When the (100) surface plane of FeGa3O6 in P21/m (slab: large) is calculated with the study of adsorption in HSE06 (starting from r2SCAN's structures), the ΔE_ads(OH) at the HSE06 level is 2.52 eV. When Tb2MgNi9Ga3B3 in R-3m is calculated with DFT-r2SCAN, the volume per atom is 13 Å³ per atom.